First-principles data

r2SCAN meta-GGA run on orthorhombic ZnSiN2 (space group Pna21) finished: ΔH_f = -0.97 eV atom⁻¹
r2SCAN+rVV10 run on Ag₂CdGeTeSe₃ (space group Cm) finished: ΔH_f = -0.29 eV atom⁻¹
r2SCAN meta-GGA run on MgCu₃ (space group R3m) finished: ΔH_f = -0.06 eV atom⁻¹
r2SCAN+rVV10 run on BaLa₂ZnSe₅ (space group Pnma) finished: ΔH_f = -1.97 eV atom⁻¹
r2SCAN+rVV10 run on InGaAs2 (space group P-42c) finished: ΔH_f = -0.39 eV atom⁻¹
r2SCAN meta-GGA run on Tl2TiO3 (space group Pnma) finished: ΔH_f = -2.09 eV atom⁻¹
r2SCAN+rVV10 run on K₅LiIn₂NHS₅ (space group P1) finished: ΔH_f = -1.05 eV atom⁻¹
HSEsol run on BeAl₄GeN₆ (space group P2₁) finished: ΔH_f = -1.32 eV atom⁻¹